PbCa3Te2Br4 [Pm, No. 6] / DFT-HSE06 (remark: doubtful: it includes the strain energy of another functional's geometry) / energy of mixing from Pb2TeBr2 and Ca2TeBr2 in the R-3m structure -4.343 meV/atom
PbCaTeBr2 [P2/m, No. 10] / LDA (VWN) (remark: doubtful: it includes the strain energy of another functional's geometry) / energy of mixing from Pb2TeBr2 and Ca2TeBr2 in the R-3m structure -2.696 meV/atom